Calculated properties

Al8P6SbAs (R3m)
functional: PET-OMAD-S (machine-learned potential)
remark: doubtful: the cell and its end members may not have kept one structure
enthalpy of mixing ΔH_mix from the R3m end members Al₄P₃As and Al₄P₃Sb: 0.717 meV atom⁻¹